Q: What does r²SCAN give for the hydrogen interstitial in α-aluminum(III) oxide [R-3c] (charge -1) (remark: such values missed their lab check, which had only other elements)?
A: The initial-state chemical shift of the Al 2p binding energy with respect to the defect-free host, averaged over 2 atoms located 1.6 Å from the center of the defect is -0.36 eV and the initial-state chemical shift of the Al 2p binding energy with respect to the defect-free host, averaged over 6 atoms located 2.8 Å from the center of the defect is -0.30 eV.